{"formula": "polar orthorhombic (Pca21) HfO2 with Mg on 3.12% of the cation sites and compensating vacancies on 1.56% of the O sites", "case": "(111) film at +3% biaxial strain, one quasi-random Hf31MgO63 cell, uniform polarization reversal with the polar and spacer layers swapping roles", "xc": "HSE06 on r2SCAN+rVV10 geometries", "remark": "another path to the same state is lower", "computed energy gap (at the transition state) [eV]": 5.59}
{"formula": "zinc blende GaN with As on 8.33% of the anion sites", "case": "Ga48N44As4 supercell, zero stress", "xc": "HSE06 on r2SCAN+rVV10 geometries", "remark": "this method missed its lab check", "computed energy gap (counting any defect levels) [eV]": 1.88}